Computed values

Task: estimate the PBEsol ΔSCF on r2SCAN+rVV10 geometries result for a surface Ru atom (bonded to 9 Ru, and to S of the adsorbate; 0.9 Å below the adsorbate-free surface's top heavy atom) beside reacted SF4 (split into F3S (on Ru) and F (on Ru)) on Ru(0001)-(2×2) with 0.25 ML of O in hcp sites (coverage 0.99 × 10¹⁴ cm⁻²) (remark: its lab check passed, but had no case like this; other products may be lower).
Answer: BE(Ru 3d5/2) relative to the Fermi edge with single-line experimental calibration 279.91 eV and XPS chemical shift of Ru 3d5/2 from the substrate component -0.08 eV